- cubic GaMo4Se8 in F-43m, #216: DFT-r2SCAN calculated minimum direct band gap 0.51 eV
- orthorhombic ordered Hf0.5Ti0.5Au3 in Pmm2, #25: r2SCAN + SOC magnetocrystalline anisotropy K 0.050 MJ/m³, E_MAE 0.044 meV per magnetic atom
- Cr2CoRh9 in P4/mmm: r2SCAN + SOC orbital contribution to the Cr magnetic moment with spins oriented along the c axis 0.009 μ_B, m_orb(Cr) for M ∥ a 0.007 μ_B
- tetragonal HfPdAu in P4/nmm, #129: DFT-r2SCAN EFG V_zz (Hf) 0.64 ×10²¹ V/m², Hf NQCC (absolute value) 52.5 MHz, maximum hafnium nuclear quadrupole resonance (NQR) frequency 11.2 MHz
- ZrAuZn4 in P6/mmm: DFT-r2SCAN Au NQCC (absolute value) 280 MHz, maximum gold nuclear quadrupole resonance (NQR) frequency 140 MHz
- tetragonal Ti4FeIr in P4/mmm, #123: DFT-r2SCAN EFG V_zz (Fe) -0.16 ×10²¹ V/m², EFG V_zz (Ir) -6.30 ×10²¹ V/m², Ir-site field-gradient asymmetry parameter 0.00, Ir NQCC (absolute value) 124 MHz, maximum iridium nuclear quadrupole resonance (NQR) frequency 62.2 MHz
- tetragonal Ni5Pt2Cu in I4/mmm, #139: r2SCAN + SOC magnetocrystalline anisotropy K -0.85 MJ/m³, E_MAE -0.10 meV per magnetic atom
- monoclinic Cs6I2Br3 in C2/m, #12: r2SCAN+rVV10 formation energy relative to the convex hull 58 meV per atom, cohesive energy 2.81 eV/atom, mass per unit volume 3.50 g cm⁻³, ΔE_f with SOC -1.715 eV/atom
- Zr2Au2Zn15 in R-3m: DFT-r2SCAN EFG V_zz (Au) -3.91 ×10²¹ V/m², Au-site field-gradient asymmetry parameter 0.00
- tetragonal LaMgCoGe2 in I-4m2, #119: DFT-r2SCAN Mg NQCC (absolute value) 1.45 MHz, maximum magnesium nuclear quadrupole resonance (NQR) frequency 0.418 MHz, EFG V_zz (Co) 5.29 ×10²¹ V/m², Co-site field-gradient asymmetry parameter 0.74, Co NQCC (absolute value) 53.8 MHz, maximum cobalt nuclear quadrupole resonance (NQR) frequency 10.8 MHz
- tetragonal ordered Sr1.5Ca0.5Zn in P4mm, #99: DFT-r2SCAN ρλ along the worst axis 57.3 ×10⁻¹⁶ Ω m², degree of spin polarization of the current 1 %
- Cr4AuGaC2 in P-6m2: DFT-r2SCAN universal anisotropy index A^U 0.06
- tetragonal La10Sn4O3 in I4/mmm, #139: DFT-r2SCAN ε′(633 nm) -0.13
- monoclinic Ca8Cu2Au in Cm, #8: DFT-r2SCAN Au NQCC (absolute value) 126 MHz, maximum gold nuclear quadrupole resonance (NQR) frequency 63.4 MHz
- tetragonal LaYSc in P4/nmm, #129: DFT-r2SCAN EFG V_zz (La) -2.79 ×10²¹ V/m², La NQCC (absolute value) 13.9 MHz, maximum lanthanum nuclear quadrupole resonance (NQR) frequency 2.98 MHz, EFG V_zz (Y) -0.94 ×10²¹ V/m², EFG V_zz (Sc) 1.62 ×10²¹ V/m², Sc NQCC (absolute value) 8.61 MHz
- orthorhombic ordered Ba0.25Sr0.75 in Immm, #71: DFT-r2SCAN first-neighbor distance r(Ba–Sr) 4.21 Å, NN Sr–Sr separation 4.21 Å
- tetragonal CuIn2PSe2 in I-4m2, #119, p-type carriers: HSE06 + SOC S (900 K, doping 1e+18 cm⁻³) 416 μV/K, S (900 K, doping 1e+19 cm⁻³) 489 μV/K, S (900 K, doping 1e+20 cm⁻³) 300 μV/K, S (900 K, doping 1e+21 cm⁻³) 136 μV/K
- SrTiO3(100) (Pm-3m) on a Ba2ZrO4(001) (I4/mmm) substrate: r2SCAN+rVV10 with HSE06 band edges VBM of SrTiO3 relative to Ba2ZrO4 0.57 eV, CBM of SrTiO3 relative to Ba2ZrO4 -0.70 eV
- Cu2HgSiTe4(110) (I-42m) on a Pb2ZrTiO6(100) (I4mm) [perovskite (110)] substrate: r2SCAN+rVV10 with HSE06 band edges (remark: this method missed its lab check) CBM of Cu2HgSiTe4 relative to Pb2ZrTiO6 0.01 eV
- Ag2MgCr2O8 in Amm2: DFT-r2SCAN rms displacement of Ag along the a axis at 298 K 0.138 Å, rms vibrational amplitude of Ag in the b direction at 298 K 0.131 Å, root-mean-square displacement of silver along the c axis at 298 K 0.121 Å, rms displacement of Mg along the a axis at 298 K 0.103 Å, rms vibrational amplitude of Mg in the b direction at 298 K 0.190 Å, root-mean-square displacement of magnesium along the c axis at 298 K 0.113 Å
- orthorhombic SbO2 in Pna21, #33: DFT-r2SCAN rms displacement of Sb along the a axis at 298 K 0.066 Å, rms vibrational amplitude of Sb in the b direction at 298 K 0.061 Å, root-mean-square displacement of antimony along the c axis at 298 K 0.068 Å, rms displacement of O along the a axis at 298 K 0.078 Å, rms vibrational amplitude of O in the b direction at 298 K 0.088 Å, root-mean-square displacement of oxygen along the c axis at 298 K 0.078 Å
- Al0.8Tm0.2O1.5 in contact with GaAs: DFT-r2SCAN (remark: a learned potential made the glass; this method failed its lab check) density ρ of the insulating film 4.412 g cm⁻³, ε_inf (insulator) 2.915
- monoclinic ordered Bi2Se2.5S0.5 in C2/m, #12, p-type carriers: r2SCAN + SOC (remark: The undoped crystal's own electrons and holes change the coefficient by 10 μV/K or more up to 10²⁰ per cm³ at 300 K, up to 10²¹ at 600 K and up to 10²¹ at 900 K, and the second set's often at heavier doping and lower temperature too. Those values, of which some even have their sign reversed, hang on the overlap, and on giving electrons and holes the same relaxation time. r2SCAN can close a real gap. HSE06 gives these bands a gap of 0.07 eV) S (900 K, doping 1e+20 cm⁻³) -45 μV/K
- tetragonal LaZnGe in I41md, #109: DFT-r2SCAN La-site field-gradient asymmetry parameter 0.16, Zn-site field-gradient asymmetry parameter 0.23
- Y6CoNi in Pmc21: DFT-r2SCAN Ni NQCC (absolute value) 27.6 MHz, maximum nickel nuclear quadrupole resonance (NQR) frequency 14.2 MHz
- rhombohedral Rb4Np3PuSe8 in R-3m, #166: r2SCAN+rVV10 shifted to the HSE06 gap static refractive index n(0) 2.39, ε_∞ 5.76, refractive index at 589 nm 2.55, long-wavelength birefringence 0.363, birefringence at 589 nm 0.363, direct optical absorption onset E_onset at 1 μm⁻¹ 1.69 eV
- orthorhombic NbFeRhPt in Pmmm, #47: DFT-r2SCAN EFG V_zz (Nb) -0.51 ×10²¹ V/m²
- monoclinic Ag2GeF7 in C2/c, #15: r2SCAN shifted to the HSE06 gap optical absorption coefficient for vertical transitions at a wavelength of 589 nm 6.8 per μm, ideal solar cell efficiency for a 0.5 μm thick absorber with direct absorption only 24.8 %
- tetragonal Ba3IrO7 in P4/mbm, #127: DFT-r2SCAN EFG V_zz (Ir) 20.3 ×10²¹ V/m², Ir-site field-gradient asymmetry parameter 0.18, Ir NQCC (absolute value) 400 MHz, maximum iridium nuclear quadrupole resonance (NQR) frequency 201 MHz
- stannite CuZn2GaSe4 in I-42m, #121: DFT-r2SCAN effective mass of the hole polaron 0.72 m_e
- orthorhombic Sr2AgF8 in Immm, #71: DFT-r2SCAN formation energy relative to the convex hull 40 meV per atom
- grumiplucite (Bi2HgS4): HSE06 + SOC thermopower S (undoped, best-conducting direction, 600 K) -480 μV/K, thermopower S at 600 K (undoped, direction of second-highest electrical conductivity) -958 μV/K, S (undoped, third-best conducting axis, 600 K) 140 μV/K, S (undoped, third-best conducting axis, 900 K) 24 μV/K